Computed values

compound & space group & case & theory & mean surface energy [J/m²] & mean tensile surface stress averaged over directions [N/m] \\
\hline
Ir2Ni & #71 & (001) facet, Ni-terminated, with Ir beneath and, on the other side, Ir-terminated, with Ir beneath & r²SCAN & 2.74 & 1.9 \\